Computed values

When In₂AlGaO₆ (indium aluminum gallium oxide) in Cm, #8 is calculated with rVV10, the mean electron mass is 0.23 electron masses.

When MgLa2ZrO6 in C2/m is calculated with r²SCAN (remark: doubtful), the mean electron mass is 2.25 electron masses.

When SrMgZn2HF7 in Amm2 is calculated with GLLB-SC, the mean electron mass is 0.88 electron masses.

We ran r²SCAN on Li2GaBO4 in I-4 and found that its mean electron mass is 0.54 electron masses.

When Cd2MgS2Te in I-4m2 is calculated with AK13, the mean electron mass is 0.30 electron masses.

When half-Heusler IrHfSb is calculated with LDA, the mean electron mass is 0.24 electron masses.

We ran r2SCAN+rVV10 on W₄TeSe₇ in Cm, #8 (remark: doubtful) and found that its mean electron mass is 0.49 electron masses.

When RbVBr₆ (rubidium vanadium bromide) in C2/m, #12 is calculated with r²SCAN (remark: doubtful), the mean electron mass is 2.01 electron masses.

We ran SOGGA on Bi₄S₄ICl₃ in P3m1, #156 and found that its mean electron mass is 0.46 electron masses.

When ScAs₃Se₂Te₄ in R3m, #160 is calculated with rVV10, the mean electron mass is 0.11 electron masses.

We ran PBEsol+D3(BJ)+SOC on CaSrSi (calcium strontium silicide) in F-43m, #216 and found that its mean electron mass is 0.47 electron masses.

When AgIn2S3I in Cm is calculated with GGA-PBEsol, the mean electron mass is 0.15 electron masses.